Computed values

Within r2SCAN, Ag4TeSe5 (P1) is found to have an atomic volume of 25.6 Å3/atom.
La2CuSi (#38) was studied in r2SCAN, where its atomic volume equals 25.8 Å3/atom.